{"compound": "V8N", "space_group": "P42/mnm", "method": "DFT (r2SCAN)", "imaginary dielectric function ε_2 (interband only) at 0.5 eV": 82, "imaginary dielectric function ε_2 (interband only) at 0.75 eV": 46, "imaginary dielectric function ε_2 (interband only) at 1 eV": 40, "imaginary dielectric function ε_2 (interband only) at 1.25 eV": 36, "imaginary dielectric function ε_2 (interband only) at 1.5 eV": 33, "imaginary dielectric function ε_2 (interband only) at 2 eV": 24}